With MEAM (force field), we obtain for a (0001)-oriented surface of CoFe4 (R-3m) (8.2 Å thick film) a surface energy σ of 2.7 J/m^2. With GGA-PBE, we obtain for a (11-20)-oriented surface of ordered InP0.5Sb0.5 (R3m) (6.6 Å thick film) an ionization potential of 4.8 eV. Calculations on Cd on the Ga site (Cd(Ga)) in Ga2InO6Sc (P-3m1) (1/6 substitution) with GGA-PBEsol yield a lattice constant a of 3.351 Å, a unit-cell parameter c of 11.96 Å, a mean distance between the dopant and its 5 nearest neighbours of 2.137 Å and a change in cell volume per atom of 3.125 %. Calculations on a (010)-oriented surface of AlBNP (Cm) (7.7 Å thick film) with GGA-PBEsol yield a surface energy σ of 0.8 J/m^2. With GGA-PBEsol, we obtain for KMo3Te3 (P63/m) a calculated band-gap energy of 0.0 eV. With RPBE, we obtain for Te on the Sb site (Te(Sb)) in AsIn4P2Sb (P1) (1/4 substitution) (remark: doubtful: it includes the strain energy of another functional's geometry) a substitution energy of -0.2 eV. Calculations on Si on the As site (Si(As)) (site 2 of 4) in AlAs4In5P2 (Pm) (1/8 substitution) with LAK yield a calculated largest energy gap near the Fermi level of 0.843 eV and a calculated occupied-unoccupied gap of 0.000 eV. Calculations on Si7C (P-43m) with r²SCAN yield an electronic density of states near the Fermi level (within about 0.4 eV) of 0.056 states/eV per atom. With GGA-PBEsol, we obtain for the neutral Na vacancy (V(Na)) (next to 3 Cl and 1 P) in AsCl2K4Na4P (Pm) (24 atoms per supercell) (remark: doubtful: the moment doesn't fit the electron count, so bands are partly filled on this k-mesh) a calculated largest energy gap near the Fermi level of 0.319 eV and a calculated occupied-unoccupied gap of 0.000 eV. With HSE06@PBE, we obtain for a (10-10)-oriented surface of B4 MgS (7.0 Å thick film) a calculated minimum direct band gap of 4.387 eV. Calculations on the (010) surface of Ba2BiTaO6 (C2/m) (12.2 Å film) with SevenNet-0 (machine-learned potential) yield a surface energy σ of 0.6 J/m^2. With GGA-PBEsol, we obtain for a (10-10)-oriented surface of GaMgY (P-62m) (18.5 Å thick film) (remark: doubtful: it includes the strain energy of another functional's geometry) a surface energy σ of 1.4 J/m^2. Calculations on the neutral O vacancy (V(O)) (site 1 of 4) in NbO8TaY2 (C2) (pure-element reservoirs, 24-atom supercell) with r²SCAN yield an E_form of 6.2 eV. Calculations on S6Ta2W (Cm) with PBE+D3(BJ) yield a lattice constant a of 5.640 Å, a unit-cell edge length b of 9.770 Å, a unit-cell parameter c of 6.219 Å, a ρ of 7.506 g/cc, an average distance from each atom to its closest neighbor of 2.427 Å and a lattice angle β of the conventional cell of 107.6 degrees. With GGA-PBEsol, we obtain for YScIn2N4 (R3m) a bulk elastic modulus of 183 GPa. Calculations on a neutral Zn vacancy in Mg2ZnO3 (Immm) (under +1.5% of biaxial strain in the (001) plane ({110} on the underlying cubic axes), 30-atom cell) with RPBE yield a total spin moment per cell of 1.995 μB and a highest spin magnetic moment among all atomic sites of 0.117 μB. Calculations on ordered Mg0.5Zn0.5O (R-3m) with GGA-PBE (remark: doubtful: it includes the strain energy of another functional's geometry) yield a heat of formation of -2.0 eV/atom. With GGA-PBEsol, we obtain for Pb on the Ga site (Pb(Ga)) (site 2 of 2) in ordered Ga0.4Al0.6As (Cm) (1/6 substitution) a calculated largest energy gap near the Fermi level of 0.465 eV and a calculated occupied-unoccupied gap of 0.000 eV. Calculations on Nb on the Hf site (Nb(Hf)) in FeB-type HfSi (12.5% Nb doping) with GGA-PBEsol yield an electronic density of states near the Fermi level (within about 0.4 eV) of 0.317 states/eV per atom. With PBE+D3(BJ), we obtain for an ultrathin sheet of Sb2Te3 (R-3m) (1 layer thick) an average distance from each atom to its closest neighbor of 3.024 Å, a thickness between the outermost atoms of 7.407 Å and a lattice constant a of 4.239 Å. Calculations on a (100)-oriented surface of Cu3SbSe4 (I-42m) (11.3 Å thick film) with r²SCAN (remark: doubtful: the cell's symmetry or starting geometry may have kept it from a lower structure) yield a vacuum work function of 5.5 eV. Calculations on the neutral S vacancy (V(S)) (site 2 of 3) in ordered MoS1.5Se0.5 (Pmn21) (pure-element reservoirs, 24-atom supercell) with rVV10 (remark: doubtful: it includes the strain energy of another functional's geometry) yield an E_form of 2.9 eV. Calculations on Ni on the Ir site (Ni(Ir)) in Al3Ir (Pm-3m) (1/8 substitution) with GGA-PBEsol yield a lattice constant a of 3.840 Å, a mean distance between the dopant and its 12 nearest neighbours of 2.703 Å and a change in cell volume per atom of -0.394 %. With HSEsol, we obtain for a slab cut parallel to the (010) plane of InN3ScY (film thickness ~7 Å, plane indexed on the ordered lattice) a calculated band-gap energy of 2.2 eV. With GGA-PBE, we obtain for N on the O site (N(O)) (4-fold site) in monoclinic NbO4Y (12.5% N doping) a lattice constant a of 7.089 Å, a unit-cell edge length b of 11.13 Å, a unit-cell parameter c of 5.074 Å, a mean dopant–nearest-neighbour distance of 1.979 Å and a change in cell volume per atom of 1.054 %. Calculations on I on the S site (I(S)) (next to 2 Mo and 1 Re) in MoReS2Te2 (Imm2) (1/8 substitution) with AM05 yield an electronic density of states near the Fermi level (within about 0.4 eV) of 0.396 states/eV per atom. With HSE06@PBE, we obtain for a (11-20)-oriented surface of ordered Ga0.5Al0.5N (P3m1) (6.3 Å thick film) a calculated band-gap energy of 3.6 eV. With GGA-PBE, we obtain for hcp Pd an electronic density of states near the Fermi level (within about 0.2 eV) of 2.421 states/eV per atom. Calculations on a (010)-oriented surface of ordered Ga0.5Al0.5Sb (Pmc21) (22.5 Å thick film) with GGA-PBEsol yield a conduction band minimum below the vacuum level of 4.1 eV. With GGA-PBEsol, we obtain for Sn substituting for As in Cs2SiAs2 (Ibam) (12.5% Sn) a total spin moment per cell of 1 μB and a highest spin magnetic moment among all atomic sites of 0.160 μB. Calculations on a (110)-oriented surface of AuCuInLi (F-43m) (8.8 Å thick film) with GGA-PBEsol yield a surface energy σ of 0.9 J/m^2. Calculations on the (100) surface of HgTe (I-4m2) (14.7 Å film) with GGA-PBEsol yield a surface energy σ of 0.2 J/m^2.